First-principles data

compound	space group	case	method	remark	isotropic ⁷⁷Se hyperfine coupling constant [MHz]	anisotropic ⁷⁷Se hyperfine coupling constant b (A∥ = a + 2b) [MHz]
diamond cubic Si	Fd-3m	Pt on Si's site next to Se on Si's site, charge +1, spin 1/2, about C1 symmetry, nucleus: Se with 3 Si at 2.43 Å and 1 Pt at 2.52 Å, part of the defect, 2.52 Å from the atom with the most spin	DD-PBE0 on HSE06 geometries	sensitive to the k-mesh; rough, as it's sensitive to the k-mesh; the isotropic part lacks core polarization	-14.0	-2.79